DFT results

We ran vdW-DF2 on CF2 adsorbed on bare tetragonal W2N(001), of the β-Mo2N type (coverage 0.68 per nm², intact) (remark: the surface is metastable, as it has a lower form; at best metastable, as a reacted form is lower in r2SCAN+rVV10) and found that its d_min(C_ads-W_surf) is 2.07 Å.